At the r2SCAN and r2SCAN+rVV10 level, ordered Mg0.5Hg0.5Se (P3m1) shows a static k value of 12.
According to r²SCAN, MgGaAlO4 (P4_122) (remark: without LO-TO splitting) has a highest Γ-point phonon frequency of 751 cm⁻¹.
According to r²SCAN, stannite CuZn2InS4 (I-42m) has a hull distance of 5 meV per atom, a cohesive energy of 3.44 eV atom⁻¹ and a calculated density of 4.46 g/cc.
According to r2SCAN+rVV10, IrTe6Cl3 (R-3c) (temperature: 300 K) has an a-axis phonon thermal conductivity κ_ph of 0.66 W/mK, a κ_L along b of 0.66 W/mK and a c-axis lattice thermal conductivity of 3.1 W/mK.
According to HSE06, PdSO4 (C2/c) has an ε_∞ of 3.17, a refractive index of 1.78, a Δn of 0.166, a sub-bandgap reflectance of 0.079 and an electronic polarizability of 8.54 Å³ per formula unit.
According to r2SCAN+rVV10, Ba3SiS5 (I4/mcm) has a 1D u_rms(Ba) at 0 K of 0.041 angstrom, a 1D u_rms(Si) at 0 K of 0.048 angstrom and a 1D u_rms(S) at 0 K of 0.059 angstrom.
According to r²SCAN, vanadium(III) nitride (I4_1md) (temperature: 600 K) has a frequency ω at which the normalized cumulative κ_L reaches 50% of 238 cm⁻¹ and a frequency ω at which the normalized cumulative κ_L reaches 90% of 404 cm⁻¹.
At the r²SCAN level, LaPdTl (P-62m) shows a pressure coefficient of the highest-frequency mode of 3.1 cm-1/GPa, a −∂ln ν/∂ln V for the topmost phonon mode of 1.90, a smallest Gruneisen parameter of phonon modes at 50 cm-1 and above of 1.6 and a volumetric elastic modulus of 79 GPa.
According to r²SCAN, α-LiNbWO6 has a maximum thickness-shear-mode (TSM) coupling coefficient k² of 3.1 %, a max. e31,f (clamped film) of 2.29 C/m2 and an energy harvesting figure of merit in the optimum orientation of 3.3 GPa.
At the r²SCAN level, LaInOSe2 (Aem2) shows a spontaneous polarization of 15.9 μC/cm², an upper bound on the polarization switching barrier of 2.4 meV per atom, an upper bound to the double-well depth of the polar distortion of 2.4 meV per atom, an intrinsic coercive field E_c (upper bound) of 1.7 MV/cm and an energy difference ΔE (non-polar reference minus polar structure) of 2.4 meV per atom.
At the HSE06 level, BiGaO3 (R3c) shows an ε_∞ of 5.25, a refractive index of 2.29, a Δn of 0.053, a sub-bandgap reflectance of 0.154 and an electronic polarizability of 8.48 Å³ per formula unit.
At the r²SCAN level, LaYCu2O4 (P-3m1) (remark: without LO-TO splitting) shows a highest Γ-point phonon frequency of 720 cm⁻¹.